Computed values

gaseous Mo(MeCp)(NO) (name: (methylcyclopentadienyl)(nitrosyl)molybdenum) was studied in binary-encounter-Bethe (BEB) theory on G0W0 levels//ωB97X-D3(BJ) (remark: not checked against measurements; a ground state's spin is unsure), where its total ionization cross section at an incident electron energy of 50 eV equals 24.0 Å², its total ionization cross section at an incident electron energy of 70 eV equals 25.2 Å², its total ionization cross section at an incident electron energy of 100 eV equals 24.5 Å², its total ionization cross section at an incident electron energy of 200 eV equals 19.4 Å², its total ionization cross section at an incident electron energy of 500 eV equals 11.5 Å² and its total ionization cross section at an incident electron energy of 1000 eV equals 6.95 Å².